Simulation summary

| compound | symmetry | case | method | result |
|---|---|---|---|---|
| ordered Hf₀.₅Ti₀.₅NbGe₄ | C222 | - | GGA-PBEsol | density of states within about 0.4 eV of the Fermi level 0.327 states/eV per atom; energy of mixing from TiNbGe4 and HfNbGe4 in the F222 structure 0.768 meV/atom |
| WMoGe2Si2 | Amm2 | Hf substituting for W, 16.7% Hf | GGA-PBE | density of states within about 0.4 eV of the Fermi level 0.261 states/eV per atom |